First-principles data

## CrB-type vanadium monoboride
DFT-r2SCAN results
surface formation energy of the most favourable termination of the easiest face at the B-rich extreme: 4.07 J m⁻²
work function of the most stable termination of the lowest-energy surface in the B-rich limit: 3.83 eV

## CrB-type NbB (Cmcm)
DFT-r2SCAN results
surface formation energy of the most favourable termination of the easiest face at the B-rich extreme: 3.47 J m⁻²
work function of the most stable termination of the lowest-energy surface in the B-rich limit: 3.95 eV

## LuNb₂B₄ (Immm, orthorhombic)
DFT-r2SCAN results
surface formation energy of the most favourable termination of the easiest face at the B-rich extreme: 1.07 J m⁻²
work function of the most stable termination of the lowest-energy surface in the B-rich limit: 3.36 eV

## W₄B₃ (C2/m, monoclinic)
DFT-r2SCAN results
surface formation energy of the most favourable termination of the easiest face at the B-rich extreme: 2.88 J m⁻²
work function of the most stable termination of the lowest-energy surface in the B-rich limit: 4.66 eV

## cubic perovskite YRh₃B
DFT-r2SCAN results
surface formation energy of the most favourable termination of the easiest face at the B-rich extreme: 1.52 J m⁻²

## AlB2-type TaB2 (P6/mmm)
DFT-r2SCAN results
surface formation energy of the most favourable termination of the easiest face at the B-rich extreme: 1.52 J m⁻²
work function of the most stable termination of the lowest-energy surface in the B-rich limit: 4.42 eV

## Ta₃B₂ (P4/mbm, tetragonal)
DFT-r2SCAN results
surface formation energy of the most favourable termination of the easiest face at the B-rich extreme: 3.37 J m⁻²